MgGa2Te4 [C2] by DFT (LDA) -> computed E_gap 1.4 eV
Sr₂Al₃Sn [R-3m, #166] by SG4 -> density of states N(E) averaged over approximately EF ± 0.4 eV 0.424 states/eV per atom
Li₂SrAsH [Cmcm, #63] by PET-OMat-S (machine-learned potential) -> lowest q = 0 optical phonon frequency ν_opt (minus sign if imaginary) 55.98 cm-1
CoMnS₃ (010) [P2₁/m, #11], d_slab = 8.2 Å by DFT-PBEsol (remark: doubtful) -> mean nearest-neighbour distance 2.145 Å, geometric slab thickness excluding atomic radii 6.954 Å, minimum interatomic distance 2.068 Å